* PdIr<sub>2</sub>CoY<sub>2</sub> in No. 12: DFT-PBEsol (remark: not the ground state) E<sub>f</sub> -0.6 eV atom⁻¹